Computed values

Q: What does DFT (r2SCAN) give for CoTe (cobalt(II) telluride) (#194)?
A: The partial DOS of Co 3d states at EF per eV and Co atom is 0.41, the partial DOS of Te 5s states at EF per eV and Te atom is 0.007 and the partial DOS of Te 5p states at EF per eV and Te atom is 0.18.

Task: estimate the DFT (r2SCAN) result for Zr3MnPd12 (P4/mmm).
Answer: partial DOS of Zr 4d states at EF per eV and Zr atom 0.24, partial DOS of Mn 3d states at EF per eV and Mn atom 0.14 and partial DOS of Pd 4d states at EF per eV and Pd atom 0.075

Q: What does DFT (r2SCAN) give for AgHf4S8 (#166)?
A: The partial DOS of Ag 4d states at EF per eV and Ag atom is 0.036, the partial DOS of Hf 5d states at EF per eV and Hf atom is 0.85 and the partial DOS of S 3p states at EF per eV and S atom is 0.10.

Q: What does DFT (r2SCAN) give for YbMg2Cu9 (#194)?
A: The partial DOS of Yb 5d states at EF per eV and Yb atom is 0.70, the partial DOS of Yb 4f states at EF per eV and Yb atom is 0.83 and the partial DOS of Cu 3d states at EF per eV and Cu atom is 0.094.

Task: estimate the DFT (r2SCAN) result for Ca3Mg4Si4 (#71).
Answer: partial DOS of Ca 3d states at EF per eV and Ca atom 0.15 and partial DOS of Si 3p states at EF per eV and Si atom 0.11

Task: estimate the DFT (r2SCAN) result for Y8Cu (P-62m).
Answer: partial DOS of Y 4d states at EF per eV and Y atom 0.47 and partial DOS of Cu 3d states at EF per eV and Cu atom 0.035

Task: estimate the DFT (r2SCAN) result for TiNiRhIn (#216).
Answer: partial DOS of Ti 3d states at EF per eV and Ti atom 0.40, partial DOS of Ni 3d states at EF per eV and Ni atom 0.37, partial DOS of Rh 4d states at EF per eV and Rh atom 0.36, partial DOS of In 5s states at EF per eV and In atom 0.009 and partial DOS of In 5p states at EF per eV and In atom 0.14

Task: estimate the DFT (r2SCAN) result for EuAg2InS4 (#121).
Answer: partial DOS of Ag 4d states at EF per eV and Ag atom 0.23, partial DOS of Eu 5d states at EF per eV and Eu atom 0.077, partial DOS of Eu 4f states at EF per eV and Eu atom 4.24, partial DOS of In 5s states at EF per eV and In atom 0.012, partial DOS of In 5p states at EF per eV and In atom 0.028 and partial DOS of S 3p states at EF per eV and S atom 0.31

Task: estimate the DFT (r2SCAN) result for Nb7Ru (#139).
Answer: partial DOS of Nb 4d states at EF per eV and Nb atom 0.69 and partial DOS of Ru 4d states at EF per eV and Ru atom 0.31

Q: What does r²SCAN+rVV10 give for CaLa2YSe4 (P2/m)?
A: The partial DOS of Ca 3d states at EF per eV and Ca atom is 0.22, the partial DOS of La 5d states at EF per eV and La atom is 0.98, the partial DOS of La 4f states at EF per eV and La atom is 0.19, the partial DOS of Y 4d states at EF per eV and Y atom is 0.67 and the partial DOS of Se 4p states at EF per eV and Se atom is 0.068.

Task: estimate the DFT (r2SCAN) result for Sc2MgRu (P4/mmm).
Answer: partial DOS of Sc 3d states at EF per eV and Sc atom 0.38 and partial DOS of Ru 4d states at EF per eV and Ru atom 0.23

Task: estimate the DFT (r2SCAN) result for Ti2NbMn (#123).
Answer: partial DOS of Ti 3d states at EF per eV and Ti atom 0.58, partial DOS of Nb 4d states at EF per eV and Nb atom 0.93 and partial DOS of Mn 3d states at EF per eV and Mn atom 0.44